formula	space group	system	theory	remark	result
Sc5CoNi4	P4/mmm	(110) surface, 6.6 Å film	HISS	-	magnetic moment 0.03 Bohr magnetons per atom
Rb2AgCl7(010) surface	C2/m, #12	13.7 Å film	LDA	-	E_vac − E_CBM 6.20 eV
CsTiSeS2	P-1	(110) surface, 13.7 Å film	HSE06	-	valence band maximum below the vacuum level 4.46 eV
BaMgTe2O7	Ama2	Sb substituting for Te (4-fold site), 1 in 12	r2SCAN	doubtful: the cell isn't fully relaxed	total magnetization of the cell 1 Bohr magnetons; maximum site-projected spin moment 0.154 Bohr magnetons
SrPb2Sn3Se9	C2	-	MACE-MPA-0 (machine-learned potential)	doubtful: it relaxed to a cell whose proportions differ from the given one's by over 8%	average volume per atom 33.4 Å3/atom
RuAgF6	R-3, #148	neutral native Ag interstitial (Ag_i), 32-atom cell	optB88-vdW	-	total magnetization of the cell 11 Bohr magnetons; maximum site-projected spin moment 1.867 Bohr magnetons
Sc3S2(0001) surface	R-3c, #167	8.8 Å film	r2SCAN+D3(BJ)	-	surface energy σ 1.54 J m⁻²
NiAgCu2	R-3m	(11-20) surface, 3.9 Å film	PBEsol	-	mean nearest-neighbor separation 2.438 Å; film thickness measured between the outermost atomic centers 2.945 Å; shortest nearest-neighbor distance 2.190 Å
Sc2ZrZn	P4/mmm, #123	neutral Zr-on-Zn antisite (Zr_Zn), 32-atom cell	r2SCAN+SOC	-	D(E) averaged from about 0.4 eV below to about 0.4 eV above EF 1.156 states/eV per atom
In4Al3Sb7	Cm	-	mBEEF	-	calculated max. energy gap near EF 0.611 eV; calculated E_gap (HOMO-LUMO) 0.611 eV
PbHfO3(110) surface	C2/m, #12	11.2 Å film	PBEsol	-	E_vac − E_CBM 2.55 eV
CuAsO4(110) surface	I41md, #109	6.7 Å film	HSE06	-	calculated Eg 1.47 eV